compound	symmetry	theory	theoretical VBM–CBM gap [eV]
C$_{10}$H$_{18}$CoN$_2$O$_8$	#14	HSE06	4.00
Re$_2$CaBa$_2$N$_6$	#12	HSE06	2.85
W$_2$Ag$_3$Na$_3$O$_6$F$_6$	#148	GW (G₀W₀@r2SCAN)	4.38
SrAgTeBr	R-3m	HSE06	2.50